Computed values

According to RPBE//rev-vdW-DF2, NH3 on the Ru(0001) surface at a hexafluoroacetylacetonate precoverage of 1.3 nm⁻² (1.59 nm² cell, hfac: hexafluoroacetylacetonate) (remark: the same calculation in rev-vdW-DF2 missed its lab check on clean surfaces; the clean surface's cell may differ in width) has an adsorption energy penalty vs. the clean surface (positive = weaker binding) of -0.29 eV.